Calculated properties

* carborundum (space group P6₃mc, #186), slip by 1/3[1̄100] on the (0001) plane, 4H, glide-set plane, in-plane biaxial strain ε∥ = −2% (compressive): r2SCAN (remark: not checked against measurements) unstable SFE with out-of-plane relaxation only 3464 mJ/m², fraction of the full slip at which the generalized stacking fault energy peaks, relaxed only along the normal 0.5, theoretical shear strength from the maximum slope of the γ-surface slip path, with relaxation only perpendicular to the slip plane 63.17 GPa, GSFE at full slip (normal relaxation only) 17.6 mJ/m²
* InGaZnO₄ in the amorphous state, O atom (neighbours Zn at 2.05 Å (which has 4 O), In at 2.14 Å (5 O), In at 2.17 Å (6 O), In at 2.43 Å (5 O); 2.58 Å from the defect) at an O vacancy (charge +1; the missing O was bonded to 1 In, 1 Ga and 1 Zn; nearest metals In at 1.9 Å, Zn at 2.1 Å, Ga at 2.3 Å, In at 3.0 Å and In at 3.4 Å): HSE06 on r2SCAN geometries (remark: a learned potential made the glass; it may ionize in a larger cell; this form is never the stable one in HSE06) s-orbital spin population in the atom's PAW sphere 0.007 electrons, p-orbital spin population in the atom's PAW sphere 0.048 electrons
* hydroxylated wurtzite ZnO(0001) (5.6 bridging OH/nm²), O atom (in C2H5O3Zn; bonded to O and C) of the adsorbed product of the step O-ZnEt* + O3 → O-Zn(CH2CH2-OOOH)* (earlier: ZnEt2 binds at O-H and loses Et as C2H6), adsorption density 0.92 nm⁻²: r2SCAN ΔSCF on r2SCAN+rVV10 geometries (remark: not checked against measurements; the slab has an unscreened polarization field; the product may have lower forms; less sure, as electrons probably drifted into a level that the hole pulls down) BE(O 1s) − BE(O 1s, O bonded to O in O₃ gas) -4.74 eV, final-state relaxation contribution to the O 1s chemical shift referenced to O bonded to O in the free O₃ molecule -2.48 eV
* Si(100)-(2×1), with one H on each dimer atom, etch step (*Si)2(*SiH)SiH + NH3(g) → (*Si)2SiH(NH2) + *SiH2 (NH3 breaking the Si-Si dimer bond), 1.18 nm² cell: rev-vdW-DF2//r2SCAN+rVV10 (remark: r2SCAN+rVV10 missed its lab check on barriers) Ea from the adsorbed state 0.92 eV, transition-state energy relative to the separated reactants 0.72 eV, reverse barrier 1.02 eV, highest overall barrier between any state and a later state on the energy profile 0.92 eV
* supported Al_3 cluster on bare β-phase Si₃N₄(0001), lowest-energy structure found, unreacted with the surface: rev-vdW-DF2 (remark: the same calculation in r2SCAN+rVV10 missed its lab check; the surface is metastable, as it has a lower form) Eb = [n E_adatom/slab − E_cluster/slab − (n − 1) E_slab]/n -0.09 eV, detachment energy of one atom to an isolated adatom 0.40 eV, formation energy per atom relative to the bulk metal -1.05 eV, E_bind per atom, free-atom reference (positive = stable) 4.40 eV
* amorphous SiO₂ with 4.1 OH per 100 Å² of surface, reaction O-H* + Si(nBu)(OH)3 → O-Si(nBu)(OH)2* + H2O (Si(nBu)(OH)3 = butyltrihydroxysilane), cell footprint 1.45 nm²: HSE06-D3(BJ)//r2SCAN+rVV10 (remark: r2SCAN+rVV10 missed its lab check on barriers; one patch of a glass that a learned potential made; the slab has a lower form) activation barrier relative to the adsorbed state 1.32 eV, transition-state energy relative to the separated reactants -0.15 eV
* interstitial H near the interface of SiO₂ on the polar faces of 4H-SiC, 1.2 Å into the amorphous SiO2 from interface 1, the Si face, (0001), of 4H-SiC against SiO2, bonded to 1 C at charge +2, bonded to 1 Si at charge -1: HSE06 (remark: one site in one model; includes a wider rearrangement of the stack; this method missed its lab check) 0/-1 CTL referenced to the 4H-SiC VBM 2.79 eV, ε(0/-1) relative to the conduction band minimum of 4H-SiC, measured downward 0.35 eV, Et − Ev (0/-1), a-SiO₂ 5.02 eV, Ec − E(0/-1), amorphous SiO₂ 2.45 eV
* single adatom of Ru on Cu(111) with one quarter of its top-layer sites taken by Ge: RPBE (remark: the same calculation in r2SCAN+rVV10 missed its lab check on metal adatoms; functionals disagree on its spin; the added element's arrangement is assumed) atomic adsorption energy with respect to the isolated atom (negative means binding) -3.025 eV